DFT results

With r2SCAN on HSE06 geometries, we obtain for the La_Al-La_Al complex in alpha-Al₂O₃ (charge -1, spin 1/2, about C1 symmetry, nucleus: Al with 6 O at 1.79 to 2.08 Å, 2.98 Å from the atom with the most spin) (remark: the isotropic part lacks core polarization) an isotropic component of the aluminum-27 hyperfine interaction of 26.1 MHz and a ²⁷Al anisotropic hyperfine constant b (A∥ = a + 2b) of 3.25 MHz.

With DD-PBE0 on HSE06 geometries, we obtain for a Cr_Al center in 2H-AlN (charge +1, spin 1, about C3v symmetry, nucleus: Al with 4 N at 1.87 to 1.94 Å, 3.07 Å from the atom with the most spin, mean of 3 alike) (remark: the isotropic part lacks core polarization) an isotropic component of the aluminum-27 hyperfine interaction of 8.07 MHz and a ²⁷Al anisotropic hyperfine constant b (A∥ = a + 2b) of 1.06 MHz.